First-principles data

Calculations on La2Cr2O3S2 (I4/mmm) with r2SCAN meta-GGA (remark: not the ground state; doubtful: two programs disagree under PBEsol) yield a largest local spin magnetic moment μ_spin of 3.263 Bohr magnetons. Calculations on tetragonal Sc3InAlN5 (I4mm) with mTASK yield an electron band mass of 0.34 m₀. Calculations on γ-TiAl (P4/mmm) (-2% uniaxial strain along [001]) with r2SCAN meta-GGA yield a minimum optical phonon frequency ω_min at the Γ point (imaginary modes negative) of 288.0 cm-1. Calculations on tetragonal ZnHgS2 (I-42d) with optB88-vdW yield a G_H of 20.93 GPa, a Hill-averaged Young's modulus of 56.37 GPa, an elastic tensor component C11 of 81.72 GPa, an elastic tensor component C12 of 53.47 GPa, an elastic tensor component C13 of 52.33 GPa and an elastic tensor component C33 of 72.80 GPa. With r2SCAN meta-GGA, we obtain for tetragonal NbZr2Zn3 (P4/mmm) (remark: doubtful: two programs disagree under PBEsol) a Drude plasma energy ħω_p along the c axis of 2.036 eV and a bulk resistivity × MFP, c direction of 33.39 10⁻¹⁶ Ω m². With DFT (PBEsol), we obtain for orthorhombic BaPbLu4O8 (Amm2) (biaxial ε_∥ = +1.5%, (001) plane) an atomic volume of 14.7 Å^3/atom. With DFT (PBEsol), we obtain for Rb3AuCl2 (I4/mmm) an atomic volume of 36.8 Å^3/atom. With r2SCAN meta-GGA, we obtain for hexagonal molybdenum phosphide (P-6m2) (biaxial ε_∥ = +1%, (11-20) plane) a density of states within about 0.2 eV of the Fermi energy of 0.377 states/eV per atom, a mean Fermi velocity ⟨v_F⟩ of 6.341 10⁵ m/s, a direction-averaged Drude plasma frequency of 5.441 eV, a direction-averaged resistivity scaling figure of merit (ρ_0λ) of 11.60 10⁻¹⁶ Ω m², an energy relative to the unstrained structure of 4.263 meV/atom and an avg. in-plane stress (+ = tension) of 4.723 GPa.